Q: What does DD-PBE0 on HSE06 geometries give for Be on Al's site next to Sc on Al's site in wurtzite AlN (P63mc) (charge +1, spin 1, about C1 symmetry)?
A: The net spin on all the Al atoms is 0.01 electrons, the net spin on all the Be atoms is 0.01 electrons, the net spin on all the N atoms is 1.92 electrons and the net spin on all the Sc atoms is 0.06 electrons.

Task: estimate the r2SCAN on HSE06 geometries result for Ga on Al's site next to Mg on Al's site in α-Al2O3 (R-3c) (charge 0, spin 1/2, about C1 symmetry).
Answer: net spin on all the Al atoms -0.01 electrons, net spin on all the Ga atoms 0.00 electrons, net spin on all the Mg atoms 0.00 electrons and net spin on all the O atoms 1.02 electrons